Simulation summary

Crystal & Space group & Method & Bulk modulus [GPa] \\
\hline
TiW$_7$ & No. 123 & DFT-r2SCAN & 291 \\
CaGa$_3$Al$_4$ & No. 123 & DFT-r2SCAN & 66 \\
Ta$_2$CSe$_2$ & No. 164 & r2SCAN+rVV10 & 73 \\
NiPdGa & No. 62 & DFT-r2SCAN & 172 \\
Ta2Nb5Ir & I4/mmm & DFT-r2SCAN & 210 \\
Ni6IrPt & P4/mmm & DFT-r2SCAN & 230 \\
C8H8Cl2CoN4 & I4122 & r2SCAN+rVV10 & 22 \\
CaAs$_2$O$_6$ & No. 162 & DFT-r2SCAN & 133 \\
Ca$_3$PtN & No. 62 & DFT-r2SCAN & 65 \\
PtAg5 & P-62m & DFT-r2SCAN & 124 \\
Mg$_6$Pd$_5$As & No. 71 & DFT-r2SCAN & 95 \\
Sc$_{12}$TiIn$_3$ & No. 123 & DFT-r2SCAN & 65 \\
FeCr$_2$IrO$_8$ & No. 65 & r2SCAN+U & 220 \\
RbK2TlBr4 & P2/m & r2SCAN+rVV10 & 18 \\
Hf3Ir2Zn3 & P-62m & DFT-r2SCAN & 139 \\
Y$_2$MgCu$_4$Ga$_3$ & No. 115 & DFT-r2SCAN & 92 \\
YAlCO & No. 186 & DFT-r2SCAN & 163 \\
Pt$_8$Ag & No. 162 & DFT-r2SCAN & 250 \\
BaGa$_2$ & No. 74 & DFT-r2SCAN & 38 \\
ZrNb$_5$C$_5$ & No. 12 & DFT-r2SCAN & 259 \\
NiHg & Pm-3m & DFT-r2SCAN & 142 \\
glaserite-type Rb$_3$NaRu$_2$O$_8$ & - & DFT-r2SCAN & 30 \\
Ag$_3$CuIn$_4$Te$_8$ & No. 81 & r2SCAN+rVV10 & 46 \\
Ca$_6$In$_5$Bi & No. 65 & DFT-r2SCAN & 37 \\
Ce3Sn & Pm-3m & DFT-r2SCAN & 38 \\
LiLuW$_2$O$_8$ & No. 13 & DFT-r2SCAN & 104 \\
V$_2$Co$_3$Ga & No. 65 & DFT-r2SCAN & 195 \\
V$_2$MoCo & No. 123 & DFT-r2SCAN & 218 \\
YPtP & No. 187 & DFT-r2SCAN & 137 \\
Ta5Nb4Au & P4/mmm & DFT-r2SCAN & 193 \\
TiTeSe & No. 11 & r2SCAN+rVV10 & 29 \\
Sr$_4$Zn & No. 139 & DFT-r2SCAN & 16 \\